{"formula": "Ca₂AgWO₆", "sg": "P2₁/c, monoclinic", "xc": "hybrid DFT (HSE06)", "calculated least direct gap [eV]": 1.60, "calculated band gap with spin-orbit coupling [eV]": 1.51}
{"formula": "SmNiSb", "sg": "F4̄3m, cubic", "xc": "DFT (r2SCAN)", "nearest neighbours (Ni–Sb) [Å]": 2.78, "nearest neighbours (Sm–Ni) [Å]": 2.78}
{"formula": "Mn(H₂PO₄)₂·2H₂O", "sg": "P2₁/c, monoclinic", "xc": "r2SCAN+U+rVV10", "nearest neighbours (H–O) [Å]": 0.99, "nearest neighbours (P–O) [Å]": 1.51, "nearest neighbours (Mn–O) [Å]": 2.16}
{"formula": "YSc4Pt5", "sg": "P4/mmm", "xc": "DFT (r2SCAN)", "colour CIELAB (L*)": 78, "colour CIELAB (a*)": -4, "colour CIELAB (b*)": 29, "colour CIELAB (C*)": 30}
{"formula": "Sr₄Rh₂Ga₃", "sg": "C2/m, monoclinic", "xc": "DFT (r2SCAN)", "formation energy [eV/atom]": -0.5}
{"formula": "SbH₃SO₄F₆", "sg": "P1̄, triclinic", "xc": "r2SCAN + SOC", "valence spin splitting [meV]": 0.00, "valence spin splitting coefficient α [eV Å]": 0.00, "conduction spin splitting [meV]": 0.00, "conduction spin splitting coefficient α [eV Å]": 0.00}
{"formula": "V₂CrMn₅B₂", "sg": "P4/mbm, tetragonal", "xc": "DFT (r2SCAN)", "net magnetic moment [μB/atom]": 0.6}
{"formula": "SrPdAu", "sg": "Imma", "xc": "DFT (r2SCAN)", "absorption of a small sphere in water (400 to 700 nm) [μm²/μm³]": 23, "absorption of a small sphere in water (700 to 1350 nm) [μm²/μm³]": 5.1}
{"formula": "TaNbCrFe", "sg": "P4mm, tetragonal", "xc": "DFT (r2SCAN)", "shear modulus [GPa]": 73.5, "Young's modulus [GPa]": 196, "Poisson ratio": 0.33, "density [g/cm³]": 10.9, "hydrostatic bulk modulus [GPa]": 195, "universal anisotropy index": 0.59}
{"formula": "RhIrPt", "sg": "I4mm, tetragonal", "xc": "hybrid DFT (HSE06)", "calculated band gap [eV]": 0.0}
{"formula": "Pt₆AgZn₁₀", "sg": "P3̄1m, trigonal", "xc": "DFT (r2SCAN)", "interband ε2 (3 eV)": 8.5, "interband ε2 (5 eV)": 6.4}
{"formula": "Sr₄Mn₃O₈Cl₂", "sg": "I4/mmm, tetragonal", "xc": "hybrid DFT (HSE06)", "sizes of the largest moments within atomic spheres (Mn) [μB]": 3.22}
{"formula": "Sc₅Se₄S", "sg": "Immm, orthorhombic", "xc": "DFT (r2SCAN)", "elastic constant (C44) [GPa]": 29.2, "elastic constant (C55) [GPa]": 90.8, "elastic constant (C66) [GPa]": 29.7}
{"formula": "Cu₂O₃", "sg": "Cmmm, orthorhombic", "xc": "DFT (r2SCAN)", "density [g/cm³]": 5.89}
{"formula": "Rb₂Cd₂InCl₇", "sg": "I4/mmm, tetragonal", "xc": "r2SCAN+rVV10", "distance to the next valence band [eV]": 0.17}
{"formula": "Ba₂SrV₂O₈", "sg": "R3̄m, rhombohedral", "xc": "DFT (r2SCAN)", "nearest neighbours (V–O) [Å]": 1.68, "nearest neighbours (Ba–O) [Å]": 2.53, "nearest neighbours (Sr–O) [Å]": 2.66}